MgNi (P4/mmm, no. 123) by PBEsol → cell volume per atom 14 Å³ per atom
Rb4HClBr2 (P2/m, no. 10) by r²SCAN → cell volume per atom 37 Å³ per atom
Mn2Fe (C2/c, no. 15) by PET-OMat-S (machine-learned potential) → cell volume per atom 11 Å³ per atom
Ti3WAu2 (P4/mmm, no. 123) by r²SCAN → cell volume per atom 17 Å³ per atom